Simulation summary

With PBEsol, we obtain for the band of the Si-O stretch of OH bonded to Al and Si (one mode per cell) at the reacting site after the step O-SiMe3* + AlMe2(OiPr) → O-AlMe(OiPr)* + SiMe4 (earlier: SiMe3(NMe2) binds at O-H and loses NMe2 as HNMe2) on low-cristobalite SiO2(101) (single-silanol coverage: 4.9 nm⁻²) (A_cell = 1.6 nm²) (remark: such values missed their lab check in r2SCAN+rVV10; the product may have lower forms; less sure, as it couples to atoms that were held) a wave number (harmonic) of 798 cm⁻¹.